Computed values

Compound; Symmetry; Theory; Remark; Energy of formation [eV per atom]; experimental value
Nb3CN2; I4/mmm; rev-vdW-DF2; -; -1.02; -
AlBPSb; P3m1; MACE-MPA-0 (machine-learned potential); -; -0.08; -
Cu3Au-type Cu3Pd; -; PBEsol; -; -0.10; -
ordered Ta0.4Nb0.6; R-3m; PBE; doubtful: it includes the strain energy of another functional's geometry; 0.02; -
HfZrSi2O8; I-4m2; LDA; -; -3.61; -
CaAl2Si2-type BaMg2As2; -; LDA; -; -0.97; -
BeHgZnTe3; P3m1; PET-OMAD-S (machine-learned potential); -; -0.24; -
dicobalt phosphide (Co2P); Fm-3m; PBEsol; doubtful; -0.63; Co2P (rhomb, Pnma): formation enthalpy = -187.4 kJ/mol (298 K)